When In5As3S3 in Pmm2 is calculated with r2SCAN+rVV10, the net magnetization is 0.00 Bohr magnetons per atom. When L1₂-ordered AgPt3 is calculated with r2SCAN meta-GGA, the net magnetization is 0.00 Bohr magnetons per atom. When the Y-Tl compound Y5Tl3 in P63/mcm, hexagonal is calculated with r2SCAN meta-GGA, the net magnetization is 0.00 Bohr magnetons per atom. We ran r2SCAN meta-GGA on the Fe-Ga-Al compound Fe7GaAl4 in P-3m1, trigonal and found that its net magnetization is 1.39 Bohr magnetons per atom.